When Cr2 N7 Ti5 (space group #12) (C2/m-ordered, unlike-pair fraction 33%) is calculated with revPBE (remark: doubtful: it includes the strain energy of another functional's geometry), the E − E(C2/m order, 38% unlike pairs) is -6.644 meV per atom.